r2SCAN+rVV10 gives MoO2Cl2 adsorbed on a full inhibitor layer of hexafluoroacetylacetone (enol) (bound by Hhfac + NH2* → C5HO2F6* + NH3; 1.7 per nm²), less one molecule per cell, on a-Si₃N₄ with 4.3 NH₂/nm² and 4.3 NH/nm² (simulation cell cross-section 1.16 nm²) (remark: not checked against measurements; one patch of a glass that a learned potential made; the slab has a lower form) an adsorption energy of the intact molecule, negative when bound of -1.20 eV.
optB88-vdW//r2SCAN+rVV10 gives H2 adsorbed on non-crystalline SiO₂ with 4.1 OH groups per square nanometre and Ru(CO)₃(tmm·H) grafted onto O by reaction of Ru(tmm)(CO)₃ with a surface O-H group (simulation cell cross-section 1.45 nm²) (remark: not checked against measurements; one patch of a glass that a learned potential made; the slab has a lower form) an adsorption energy of the intact molecule, negative when bound of -0.13 eV.
r2SCAN+rVV10 predicts that tetraisopropoxohafnium adsorbed on a full inhibitor layer of aniline (bound by aniline → C6H6N* + ½ H2; 1.9 per nm²) on bare Ru(0001) (1.57 nm² cell) (remark: not checked against measurements) has an adsorption energy of the intact molecule, negative when bound of -2.11 eV.
rev-vdW-DF2//r2SCAN+rVV10 predicts that (dimethylamino)trimethylsilane adsorbed on bare Cu(100) surface (simulation cell cross-section 1.01 nm²) (remark: this method missed its lab check on desorption) has an adsorption energy of the intact molecule, negative when bound of -0.77 eV.
r2SCAN+rVV10 gives TiCl4 adsorbed on a full inhibitor layer of acetylacetone (enol) (bound by Hacac → C5H7O2* + ½ H2; 3.4 per nm²) on clean TiN(100) surface (simulation cell cross-section 1.78 nm²) (remark: not checked against measurements; the adsorbed precursor is ionized, so this holds only at about one per cell) an adsorption energy of the intact molecule, negative when bound of -1.01 eV.
rev-vdW-DF2//r2SCAN+rVV10 predicts that (2,4-dimethylpentadienyl)(ethylcyclopentadienyl)ruthenium adsorbed on bare W(110) surface (simulation cell cross-section 1.13 nm²) (remark: this method missed its lab check on desorption; crowded by its periodic images; the adsorbed molecule has a nearly broken bond) has an adsorption energy of the intact molecule, negative when bound of -3.83 eV.
optB88-vdW//r2SCAN+rVV10 gives tetrakis(tert-butoxo)hafnium adsorbed on a full inhibitor layer of acetylacetone (enol) (bound by Hacac + OH* → C5H7O2* + H2O; 3.3 per nm²), less one molecule per cell, on amorphous HfO2 with 6.7 OH per nm² (1.19 nm² cell) (remark: not checked against measurements; crowded by its periodic images; one patch of a glass that a learned potential made) an adsorption energy of the intact molecule, negative when bound of -1.29 eV.
r2SCAN+rVV10 predicts that MoOCl4 adsorbed on a full inhibitor layer of acetic acid (bound by AcOH → C2H3O* + O* + ½ H2; 3.9 per nm²), less one molecule per cell, on bare Mo(110) surface (simulation cell cross-section 1.54 nm²) (remark: not checked against measurements) has an adsorption energy of the intact molecule, negative when bound of -3.86 eV.